Calculated properties

| Compound | Space group | Functional | Result |
|---|---|---|---|
| K4Pr3NpS8 | R-3m | r2SCAN+rVV10 shifted to the HSE06 gap | refractive index at 589 nm (across c) 2.55; refractive index at 589 nm (along c) 2.15 |
| SnGe3Te4 | Pmmm | HSE | calculated band gap with spin-orbit coupling 0.00 eV |
| RbBaPuBr6 | P-31c | r2SCAN+U | nearest neighbours (Pu–Br) 2.89 Å; nearest neighbours (Ba–Br) 3.23 Å; nearest neighbours (Rb–Br) 3.47 Å |
| Sn4SeS3 | Pm | r2SCAN + spin-orbit coupling | valence spin splitting 6 meV; conduction spin splitting 15 meV |
| Ni8ZnP2 | P-1 | r²SCAN | states at the Fermi level 0.63 per eV per atom |
| Sr2PdSn8 | P4/mmm | r²SCAN | mean interband ε2 from 800 to 2500 nm 84 |
| Cs2(UO2)2(SeO4)3 | P-421m | HSE | calculated band gap 4.53 eV |
| Bi2(SeO3)2(SeO4) | C2/c | r²SCAN | electrons per atom (filled shells, O 2p) 4.9; band centre from the valence band top (filled shells, O 2p) -2.61 eV |
| KGdAuSe3 | Cmcm | r2SCAN+rVV10 | volume 26.9 Å³ per atom |
| Ba3MgMo2O9 | C2 | r2SCAN+U | log moment slope with log volume 0.54; hydrostatic bulk modulus 133 GPa |
| Ca2GaN | P21/m | r²SCAN | nearest neighbours (Ca–N) 2.39 Å; nearest neighbours (Ga–Ga) 2.51 Å |
| La2Ti3O9 | P63/m | r²SCAN | formation energy -3.44 eV per atom |
| Rb2LiBrF6 | Pmmn | r2SCAN + spin-orbit coupling | valence spin splitting 0.00 meV; valence spin splitting coefficient α 0.00 eV Å; conduction spin splitting 0.00 meV; conduction spin splitting coefficient α 0.00 eV Å |
| V5PdPt4 | P4/mmm | r²SCAN | log moment slope with log volume 4.51; hydrostatic bulk modulus 207 GPa |
| Pb2NiPuO8 | Cmmm | r2SCAN+U shifted to the HSE06 gap | refractive index at long wavelengths 2.28; electronic permittivity 5.20; refractive index at 589 nm 2.39; birefringence at long wavelengths 0.260; birefringence at 589 nm 0.300; onset of direct absorption at 1 per μm 3.13 eV |
| La3AuGeS7 | P63 | r²SCAN | formation energy -1.75 eV per atom |
| LaIrSi | P213 | r²SCAN | states at Fermi level with spin-orbit coupling 0.31 per eV per atom; cohesive energy with spin-orbit coupling 6.05 eV/atom |
| C16H6CoN10 | P21/c | r2SCAN+rVV10 | bulk modulus 17 GPa |
| Y5PtAg2 | Pbam | r²SCAN | absorption of a small sphere in water (400 to 700 nm) 25 μm²/μm³; absorption of a small sphere in water (700 to 1350 nm) 6.2 μm²/μm³ |
| NiRhZn4 | C2/m | r²SCAN | plasma frequency 6.12 eV; rms Fermi velocity 7.57 ×10⁵ m/s; resistivity times mean free path 10.4 ×10⁻¹⁶ Ω m²; lowest plasma frequency 4.42 eV; highest plasma frequency 7.07 eV; resistivity times mean free path along best axis 8.37 ×10⁻¹⁶ Ω m² |
| Zr8Co3Cu | C222 | r²SCAN | log moment slope with log volume 10.1; hydrostatic bulk modulus 94.5 GPa |
| V6WRu5 | Cmmm | r²SCAN | shear modulus 115 GPa; Young's modulus 301 GPa; Poisson ratio 0.30; density 10.1 g/cm³; hydrostatic bulk modulus 256 GPa; universal anisotropy index 0.03 |
| Li4Ta3NbO12 | R3 | r²SCAN | bulk over shear modulus 1.51; longitudinal sound speed 6.01 km/s; transverse sound speed 3.56 km/s; mean sound speed 3.95 km/s; Debye temperature 536 K; minimum lattice thermal conductivity 1.5 W/(m K) |
| Ag2AuZn | I4/mmm | r²SCAN | nearest neighbours (Au–Zn) 2.67 Å; nearest neighbours (Ag–Zn) 2.74 Å; nearest neighbours (Ag–Ag) 2.86 Å |